Q: What does DFT-r2SCAN give for YBCO (Ba2YCu3O7)?
A: The net magnetic moment is 0.00 μB/atom.

Q: What does r²SCAN+SOC give for Cl6 Fr2 Se1 (Fm-3m)?
A: The valence spin splitting is 0.00 meV, the valence spin splitting coefficient α is 0.00 eV Å, the conduction spin splitting is 0.00 meV and the conduction spin splitting coefficient α is 0.00 eV Å.

Task: estimate the DFT-r2SCAN result for Rb2IrAgH6 (P-3m1).
Answer: mean Bader basin volume (Rb) 30.0 Å³, mean Bader basin volume (Ir) 18.8 Å³, mean Bader basin volume (Ag) 25.4 Å³ and mean Bader basin volume (H) 10.0 Å³

Q: What does DFT-HSE06 give for Np1 O6 Sr1 V1 (P312)?
A: The computed least direct gap is 2.44 eV.

Task: estimate the DFT-r2SCAN result for Ga1 Nb1 Pt1 (F-43m).
Answer: mean Bader charge (Nb) 1.51 e, mean Bader charge (Pt) -1.81 e and mean Bader charge (Ga) 0.29 e

Task: estimate the DFT-r2SCAN result for Au4 Ca1 Pt2 (I4/mmm).
Answer: field gradient Vzz (Ca) 1.61 ×10²¹ V/m², field gradient's asymmetry (Ca) 0.00, quadrupole coupling size (Ca) 1.59 MHz and highest NQR line (Ca) 0.340 MHz

Task: estimate the DFT-r2SCAN result for Rb2Ti4O9 (C2/m).
Answer: r2SCAN gap without the coupling 3.55 eV

Task: estimate the DFT-r2SCAN result for Mg7Pd2Zn2 (C2/m).
Answer: width of hyperbolic range 0.00 eV and mean interband ε2 from 800 to 2500 nm 42

Q: What does DFT-r2SCAN give for Ca2 Ga3 Ni4 Sn1 (P-4m2)?
A: The mean Bader charge (Ca) is 1.41 e, the mean Bader charge (Ni) is -0.62 e, the mean Bader charge (Ga) is -0.11 e and the mean Bader charge (Sn) is -0.03 e.

Q: What does r²SCAN+rVV10 give for Ag1 Ga1 Mg1 Se3 (Cm)?
A: The electron density of states mass is 0.15 m_e, the effective density of conduction states at 300 K is 1.5e+18 per cm³, the distance to the next conduction band is 1.95 eV, the hole mass is 0.81 m_e, the hole density of states mass is 1.9 m_e and the effective density of valence states at 300 K is 6.3e+19 per cm³.

Q: What does DFT-r2SCAN give for Cu2 Ga3 Ni1 Sc2 Zr1 (Amm2)?
A: The mean Bader charge (Sc) is 1.56 e, the mean Bader charge (Zr) is 1.51 e, the mean Bader charge (Ni) is -0.92 e, the mean Bader charge (Cu) is -1.23 e and the mean Bader charge (Ga) is -0.42 e.

Q: What does r²SCAN+rVV10 give for Cl5 Nb1 O1 Rb2 (I4mm)?
A: The hole mass (in the ab plane) is 3.5 m_e and the hole mass (along c) is 1.4 m_e.